Simulation summary

[PET-OMat-S+D3(BJ) (machine-learned potential)] indium monophosphide, +2% uniaxial deformation along [111]: total energy per atom referenced to zero strain = 3.124 meV atom⁻¹, uniaxial stress σ (positive in tension) = 2.029 GPa
[SevenNet-0 (machine-learned potential)] tetragonal LaC2 in I4/mmm, +2% biaxial strain in the (001) plane, other dimensions held: total energy per atom referenced to zero strain = 8.275 meV atom⁻¹, avg. in-plane stress (+ = tension) = 3.673 GPa
[GFN1-xTB (tight binding)] gallium monoarsenide, +3% (001) biaxial strain: total energy per atom referenced to zero strain = 10.09 meV atom⁻¹, avg. in-plane stress (+ = tension) = 2.180 GPa
[r2SCAN] NaTl-type lithium aluminide, +3% uniaxial deformation along [111]: total energy per atom referenced to zero strain = 5.165 meV atom⁻¹, uniaxial stress σ (positive in tension) = 3.430 GPa
[rigid-ion Morse (force field)] ringwoodite (dimagnesium silicate), +0.8% uniaxial deformation along [001]: total energy per atom referenced to zero strain = 0.425 meV atom⁻¹, uniaxial stress σ (positive in tension) = 1.748 GPa
[GFN1-xTB (tight binding)] diamond cubic elemental tin, +2.25% (110) biaxial strain: total energy per atom referenced to zero strain = 10.59 meV atom⁻¹, avg. in-plane stress (+ = tension) = 2.047 GPa
[EAM (force field)] purple plague (AuAl2) in Fm-3m, +2% biaxial strain in the (001) plane, other dimensions held: total energy per atom referenced to zero strain = 5.658 meV atom⁻¹, avg. in-plane stress (+ = tension) = 2.206 GPa
[PET-OMAD-S (machine-learned potential)] InBN2 in P-4m2, +1% (001) biaxial strain: total energy per atom referenced to zero strain = 2.194 meV atom⁻¹, avg. in-plane stress (+ = tension) = 3.488 GPa
[PET-OMat-S+D3(BJ) (machine-learned potential)] wurtzite carborundum, -0.5% (10-10) biaxial strain: total energy per atom referenced to zero strain = 0.882 meV atom⁻¹, avg. in-plane stress (+ = tension) = -2.794 GPa
[PBE+D3(BJ)] CdCl2 in R-3m, +2.4% biaxial strain in the (0001) plane: total energy per atom referenced to zero strain = 4.939 meV atom⁻¹, avg. in-plane stress (+ = tension) = 1.478 GPa
[LDA] SrGaGeH in P3m1, +1.5% (0001) biaxial strain: total energy per atom referenced to zero strain = 4.092 meV atom⁻¹, avg. in-plane stress (+ = tension) = 2.285 GPa
[PET-OMAD-S (machine-learned potential)] aluminium nitride, -0.75% uniaxial deformation along [11-20]: total energy per atom referenced to zero strain = 0.587 meV atom⁻¹, uniaxial stress σ (positive in tension) = -2.404 GPa
[PBE+D4] cadmium(II) telluride, +2.4% [110] uniaxial strain, lateral dimensions fixed: total energy per atom referenced to zero strain = 3.189 meV atom⁻¹, uniaxial stress σ (positive in tension) = 1.402 GPa
[r2SCAN+D3(BJ)] zinc-blende AlAs in F-43m, +1.5% biaxial strain in the (110) plane, other dimensions held: total energy per atom referenced to zero strain = 5.821 meV atom⁻¹, avg. in-plane stress (+ = tension) = 2.722 GPa
[PBE] ordered Ge0.25Si0.75 in P-4m2, +2.4% (110) biaxial strain: total energy per atom referenced to zero strain = 11.29 meV atom⁻¹, avg. in-plane stress (+ = tension) = 3.440 GPa
[MACE-MPA-0+D3(BJ) (machine-learned potential)] YAlN2 in P3m1, +3% biaxial strain in (0001), no Poisson relaxation: total energy per atom referenced to zero strain = 20.49 meV atom⁻¹, avg. in-plane stress (+ = tension) = 7.106 GPa
[GFN1-xTB (tight binding)] ruthenia in P42/mnm, +1% [110] uniaxial strain, lateral dimensions fixed: total energy per atom referenced to zero strain = 1.180 meV atom⁻¹, uniaxial stress σ (positive in tension) = 2.638 GPa
[PBE+D3(BJ)] BaCO3 in R3m, +3% uniaxial strain along [0001]: total energy per atom referenced to zero strain = 0.725 meV atom⁻¹, uniaxial stress σ (positive in tension) = 0.721 GPa
[PBEsol+D3(BJ)] Mg2Si in Fm-3m, -2.25% biaxial strain in the (001) plane, other dimensions held: total energy per atom referenced to zero strain = 11.13 meV atom⁻¹, avg. in-plane stress (+ = tension) = -3.967 GPa
[GFN1-xTB (tight binding)] Si2GeSn in P-4m2, +1% biaxial strain in the (001) plane: total energy per atom referenced to zero strain = 1.407 meV atom⁻¹, avg. in-plane stress (+ = tension) = 0.892 GPa
[rigid-ion Morse (force field)] Cu2O in Pn-3m, +1% biaxial strain in the (001) plane: total energy per atom referenced to zero strain = -0.211 meV atom⁻¹, avg. in-plane stress (+ = tension) = -0.266 GPa
[MACE-MPA-0 (machine-learned potential)] NaNCO in R3m, +1.5% biaxial strain in (0001), no Poisson relaxation: total energy per atom referenced to zero strain = 0.922 meV atom⁻¹, avg. in-plane stress (+ = tension) = 0.633 GPa
[PET-OMat-S (machine-learned potential)] alpha-titanium in P63/mmc, +3% biaxial strain in (0001), no Poisson relaxation: total energy per atom referenced to zero strain = 23.87 meV atom⁻¹, avg. in-plane stress (+ = tension) = 6.455 GPa
[GFN1-xTB (tight binding)] ordered Ga0.5Al0.5P in P3m1, +1% uniaxial deformation along [0001]: total energy per atom referenced to zero strain = 0.897 meV atom⁻¹, uniaxial stress σ (positive in tension) = 1.301 GPa
[PBEsol] zinc-blende Si0.5Ge0.5, -1.6% (001) biaxial strain: total energy per atom referenced to zero strain = 5.386 meV atom⁻¹, avg. in-plane stress (+ = tension) = -2.534 GPa
[TPSS] SiSn in P-6m2, -2.4% biaxial strain in the (0001) plane, other dimensions held: total energy per atom referenced to zero strain = 15.71 meV atom⁻¹, avg. in-plane stress (+ = tension) = -3.994 GPa
[PET-OMAD-S (machine-learned potential)] ordered Sc0.5Al0.5N in P3m1, +2.4% (0001) biaxial strain: total energy per atom referenced to zero strain = 6.974 meV atom⁻¹, avg. in-plane stress (+ = tension) = 2.807 GPa
[PET-OMAD-S (machine-learned potential)] gallium mononitride, -3% uniaxial deformation along [0001]: total energy per atom referenced to zero strain = 10.82 meV atom⁻¹, uniaxial stress σ (positive in tension) = -10.01 GPa
[LDA] GaAlBAs3 in P3m1, +3% biaxial strain in (11-20), no Poisson relaxation: total energy per atom referenced to zero strain = 22.36 meV atom⁻¹, avg. in-plane stress (+ = tension) = 5.696 GPa
[Stillinger-Weber (force field)] zinc-blende ZnS in F-43m, -1.6% uniaxial deformation along [111]: total energy per atom referenced to zero strain = 1.082 meV atom⁻¹, uniaxial stress σ (positive in tension) = -1.123 GPa
[CHGNet 0.3.0 (machine-learned potential)] BeTe in F-43m, +2% uniaxial strain along [111]: total energy per atom referenced to zero strain = 2.177 meV atom⁻¹, uniaxial stress σ (positive in tension) = 1.492 GPa
[AM05] rutile tin(IV) oxide in P42/mnm, -0.5% uniaxial deformation along [001]: total energy per atom referenced to zero strain = 0.278 meV atom⁻¹, uniaxial stress σ (positive in tension) = -1.437 GPa